First-principles data

We ran r2SCAN, from the Fermi surface on Sn4Rh (P3_121) and found that its average plasma frequency is 2.27 eV.

We ran r2SCAN, from the Fermi surface on Pb7Cs (R-3m) and found that its average plasma frequency is 3.25 eV.

When ErCCl (C2/m) is calculated with r2SCAN+rVV10, from the Fermi surface, the average plasma frequency is 4.09 eV.

When YRhGe (Pnma) is calculated with a sum over the Fermi surface (r2SCAN on LDA's structure, without spin-orbit coupling), the average plasma frequency is 3.14 eV, the minimum plasma energy ħω_p over all directions is 2.73 eV, the free-carrier plasma frequency along the direction where it is highest is 3.64 eV, the vF (rms) is 4.20 10⁵ m/s, the product of bulk resistivity and electron mean free path is 21.8 10⁻¹⁶ Ω m² and the minimum ρλ over the transport axes is 15.8 10⁻¹⁶ Ω m².

We ran r2SCAN, from the Fermi surface on NiCoP (P4/nmm) and found that its average plasma frequency is 2.87 eV.

When delta-tantalum(III) nitride is calculated with r2SCAN, from the Fermi surface, the average plasma frequency is 10.51 eV.

When Re2Ta (P-3m1) is calculated with r2SCAN, from the Fermi surface, the average plasma frequency is 8.03 eV.

When ZrYGe2 (Amm2) is calculated with PBE, from the Fermi surface, the average plasma frequency is 3.28 eV.